First-principles data

Calculations on the gas-phase ion-pair formation e⁻ + LaHCl2 → LaCl2⁺ + H⁻ + e⁻ with ωB97M-V//ωB97X-D3(BJ) (remark: not checked against measurements) yield a thermochemical threshold energy at 0 K of 8.09 eV.
Calculations on the fragmentation of gaseous InBrI⁺ to InI⁺ and a neutral Br atom with ωB97M-V//ωB97X-D3(BJ) (remark: not checked against measurements) yield a dissociation energy at 0 K of 2.66 eV.
Calculations on Zn on C's site in 3C-SiC in F-43m (with the pure elements as reservoirs) with r2SCAN with HSE06 band edges (remark: not converged with the cell's size; not checked against measurements) yield a formation energy with Fermi level in mid gap of 6.58 eV and a most stable charge with Fermi level in mid gap of 1 e.
With DD-r2SCAN, we obtain for Zr on Hf's site in HfO2 in Pca21 (in its lowest form at each charge) (remark: the supercell may bias an open shell's anisotropy; not checked against measurements) a lowest principal value of the elastic dipole (positive if it expands the crystal) (charge -1, Fermi level at the valence band top) of 2.4 eV, a middle principal value of the elastic dipole (positive if it expands the crystal) (charge -1, Fermi level at the valence band top) of 6.4 eV and a highest principal value of the elastic dipole (positive if it expands the crystal) (charge -1, Fermi level at the valence band top) of 8.7 eV.